- single oxygen vacancy with an added NH unit near the amorphous HfO<sub>2</sub>/amorphous SiO<sub>2</sub> heterointerface, 0.3 angstroms inside the HfO<sub>2</sub> (amorphous) from interface 1: hybrid DFT (HSE06) (remark: one site in one model; a metastable level; the glass itself may hold the carrier; this method missed its lab check) transition level above valence band of amorphous HfO2 (+1/0) 0.97 eV, transition level above valence band of amorphous HfO2 (0/-1) 5.37 eV